DFT results

Cu1 Sc3 [No. 71], (010)-oriented surface, 7.1 Å thin film
functional: HISS
mean density of states in a window of roughly ±0.2 eV centred on EF: 0.804 states/eV per atom

Al1 Hf3 N1 [No. 63]
functional: PBEsol
elastic Debye temperature θD: 387.3 K

Ca1 Ir1 O6 Sr3 [No. 167], F(O) defect, 1 in every 24 substituted
functional: HISS
computed max. energy gap near EF: 2.308 eV
computed occupied-unoccupied gap: 2.230 eV
total spin moment per cell: 3 μ_B
highest spin magnetic moment among all atomic sites: 0.617 μ_B

Au1 Nb1 Ti1 [No. 129]
functional: PBEsol
mean density of states in a window of roughly ±0.2 eV centred on EF: 0.916 states/eV per atom
isotropic shear modulus μ (Hill approximation): 56.42 GPa
isotropic Young's modulus in the Voigt–Reuss–Hill (VRH) scheme: 152.1 GPa
single-crystal elastic constant C11: 226.3 GPa
single-crystal elastic constant C12: 128.5 GPa
single-crystal elastic constant C13: 136.7 GPa

N8 Sc3 Ti5 [No. 166]
functional: r2SCAN
theoretical density: 4.973 g/cm³
average distance from each atom to its closest neighbor: 2.145 Å
unit cell dimension a: 6.116 Å
lattice parameter c: 15.04 Å
mean separation ⟨d⟩ between titanium and its 6 closest neighbors: 2.142 Å

Mo2 S1 Te7 W2 [No. 156], Sn(W) defect (next to 6 Te), 1 in every 6 substituted
functional: PBEsol
remark: doubtful: the moment doesn't fit the electron count, so bands are partly filled on this k-mesh
total spin moment per cell: 0.904 μ_B
highest spin magnetic moment among all atomic sites: 0.352 μ_B

VMn2Al5 [I4/mmm], (100) surface, 3.8 Å film
functional: PBEsol
remark: doubtful
average distance from each atom to its closest neighbor: 2.528 Å
geometric slab thickness excluding atomic radii: 2.223 Å
closest atom–atom distance: 2.492 Å

beta-indium monoselenide [No. 194], Ir(Se) defect, 1 in every 16 substituted
functional: r2SCAN+D3(BJ)
remark: doubtful
total spin moment per cell: 0.996 μ_B

Al1 As2 Ga3 N2 [No. 8]
functional: HSE06
remark: doubtful: it includes the strain energy of another functional's geometry
enthalpy of formation: -0.24 eV atom⁻¹

Ir3Pt [R-3m], (11-20) surface, 6.8 Å film
functional: LDA
vacuum work function: 4.86 eV

Cs1 Cu3 S2 [No. 164], Cu(S) (q = 0) defect, 36-atom host supercell, chemical potentials taken from the elemental phases
functional: MACE-MPA-0+D3(BJ) (machine-learned potential)
formation energy: 4.21 eV

Br1 H1 S1 Tl2 [No. 11], (100)-oriented surface, 6.0 Å thin film
functional: r2SCAN
computed Eg: 2.64 eV

Mg3 Sr4 Zn2 [No. 12]
functional: HSE06
remark: doubtful: it includes the strain energy of another functional's geometry
enthalpy of formation: -0.08 eV atom⁻¹

rutile tin dioxide [No. 136], Be(Sn) defect, 1 in every 16 substituted
functional: PET-OMat-S (machine-learned potential)
substitution energy: 3.37 eV

Be2Zn5Hg3Te10 [Pm]
functional: r2SCAN
electron effective mass m*: 0.09 m_0

Cu1 Ni1 Sc1 [No. 107], (110)-oriented surface, 9.0 Å thin film
functional: PBEsol+DMFT
largest screened d-shell local moment in the paramagnetic phase: 0.072 μ_B
largest instantaneous d-electron local moment: 0.983 μ_B
quasi-particle mass in units of the bare band mass: 1.115